DFT results

compound  space group  system  method  remark  result
(110)-oriented Ba2 Bi1 Fe1 O6 surface  Fm-3m, no. 225  slab thickness = 11.7 Å  r2SCAN meta-GGA  not the ground state  E_vac − EF 4.76 eV
(010)-oriented Ga2 Ge2 O7 surface  P2_1/c, no. 14  slab thickness = 4.9 Å  DFT-LDA  -  E_vac − E_VBM 7.84 eV
(001)-oriented Ag1 In1 Sr3 surface  Cmcm, no. 63  slab thickness = 11.3 Å  HSE06 hybrid DFT  doubtful: it includes the strain energy of another functional's geometry  specific surface energy 0.47 J m-2
In1 S2 Sb3 Te4  P1, no. 1  two-dimensional (2D) nanosheet, 2-layer stack  rVV10  -  electron band mass 0.38 m₀